Task: estimate the r²SCAN result for lutetium thallium carbide (Lu3TlC) in Pm-3m.
Answer: formation energy -0.67 eV per atom

Q: What does rSCAN give for intermetallic CoAuSn6 in R-3 (remark: doubtful: it includes the strain energy of another functional's geometry)?
A: The formation energy is 0.10 eV per atom.

Q: What does PBEsol give for Ru2CoAl4 in R-3m?
A: The formation energy is -0.45 eV per atom.

Task: estimate the OFR2 result for intermetallic Ta3Ni4 in I4/mmm (remark: doubtful: it includes the strain energy of another functional's geometry).
Answer: formation energy -0.28 eV per atom

Task: estimate the HSE06 result for D022 NbAl3 (remark: doubtful: it includes the strain energy of another functional's geometry).
Answer: formation energy -0.53 eV per atom

Task: estimate the PBEsol result for intermetallic Hf5AgIn4 in P4/mmm.
Answer: formation energy -0.19 eV per atom

Task: estimate the r²SCAN result for hafnium titanium nitride (HfTi2N2) in Immm.
Answer: formation energy -1.68 eV per atom

Task: estimate the HSE06 result for zirconium niobium chromium nitride (Zr2Nb3CrN6) in P3m1 (ferromagnetically ordered) (remark: doubtful: it includes the strain energy of another functional's geometry).
Answer: formation energy -1.21 eV per atom

Q: What does PBEsol give for titanium niobium carbide (TiNbC) in P3m1 (ordered P3m1 structure with 25% unlike-atom pairs)?
A: The formation energy is -0.60 eV per atom.

Task: estimate the PET-OMat-S (machine-learned potential) result for lutetium indium copper telluride (LuInCu2Te4) in P2/m.
Answer: formation energy -0.45 eV per atom

Task: estimate the r²SCAN result for tantalum oxide (TaO2) in P2_1/c.
Answer: formation energy -2.85 eV per atom

Task: estimate the WC result for intermetallic Y3PdAg2 in P4/mmm (remark: doubtful: it includes the strain energy of another functional's geometry).
Answer: formation energy -0.53 eV per atom

Task: estimate the PET-OMat-S (machine-learned potential) result for intermetallic Co3AgAu3 in I4mm.
Answer: formation energy 0.08 eV per atom

Task: estimate the SCAN+rVV10 result for Sc2SiO in R-3m.
Answer: formation energy -1.87 eV per atom

Task: estimate the BEEF-vdW result for nickel aluminum germanide (Ni7AlGe2) in I4/mmm.
Answer: formation energy -0.26 eV per atom

Task: estimate the MACE-MPA-0 (machine-learned potential) result for intermetallic Pd4AgGa in Cmmm.
Answer: formation energy -0.30 eV per atom